DFT results

1. Si<sub>3</sub>GeSn<sub>2</sub> (space group P3m1): DFT-PBEsol volume per atom 25 A^3/atom
2. rhombohedral barium bismuthate, strained +1.2% in shear between [0001] and [11-20]: DFT-r2SCAN shearing stress (τ) 0.334 GPa
3. NdScOS2 (space group P4/nmm): MACE-MPA-0 (machine-learned potential) volume per atom 20 A^3/atom
4. Ru2Co3Ga (space group Cmmm): DFT-r2SCAN density of states within about 0.2 eV of the Fermi energy 0.869 states/eV per atom, DOS spin polarization near E<sub>F</sub> -2.69 %, maximum atom-resolved spin moment 1.375 μ_B
5. Ge<sub>5</sub>SSe<sub>3</sub>Te (space group I4mm): mBEEF (remark: doubtful: it includes the strain energy of another functional's geometry) heat of formation 0.0 eV per atom
6. Hf<sub>2</sub>Zr<sub>2</sub>Se<sub>7</sub>Te (space group Pm), under uniaxial strain of -0.75% in the [100] direction: MACE-MPA-0+D3(BJ) (machine-learned potential) energy relative to the unstrained structure 0.431 meV/atom, uniaxial stress (+ tensile, − compressive) -0.747 GPa
7. Mo<sub>3</sub>Co<sub>3</sub>Cu (space group R3m): DFT-PBEsol cell parameter a 2.639 Å, c 44.55 Å, ρ 9.797 g/cm³, mean nearest-neighbour distance 2.547 Å, minimum first-shell coordination distance d<sub>min</sub> of Mo 2.540 Å, maximum distance from Mo to its first-shell neighbors 2.934 Å
8. NiRhF6 (space group P-31c): DFT-r2SCAN volume per atom 11 A^3/atom